Calculated properties

Calculations on the reaction O-HfBr3* + H → O-HfBr2* + HBr (ligand's removal by a hydrogen atom; following O-H* + HfBr4 → O-HfBr3* + HBr; the grafted Hf is bonded to one O and one OH of the surface) on hydroxylated (101) surface of α-cristobalite SiO$_2$, 4.9 OH nm⁻², all single silanols (1.63 nm² supercell) with r2SCAN+rVV10 yield a transition-state interatomic distance of the H–Br bond made in the reaction of 1.51 Å, a d(Hf–Br) at the TS (bond cleaved) of 3.02 Å and a ν$_i$(TS), lower bound of 48 cm^-1.
With r2SCAN+rVV10, we obtain for the reaction O-H* + AlBr3 → O-AlBr2* + HBr (first ligand exchange) on hydroxylated α-Al$_2$O$_3$ substrate, (0001) face, bridging OH site density 15.3 nm⁻² (1.37 nm² supercell) a transition-state interatomic distance of the H–Br bond made in the reaction of 1.54 Å, a transition-state interatomic distance of the Al–O bond made in the reaction of 1.81 Å, a d(O–H) at the TS (bond cleaved) of 1.55 Å, a d(Al–Br) at the TS (bond cleaved) of 3.32 Å and a ν$_i$(TS), lower bound of 136 cm^-1.